Calculated properties

TaW (010) (#65), 18.5 Å thick layer; GGA-PBEsol; work function Φ 4.87 eV
Ta5NbC6 (C2/m), (100) surface, 14.2 Å film; GGA-PBEsol; work function Φ 4.20 eV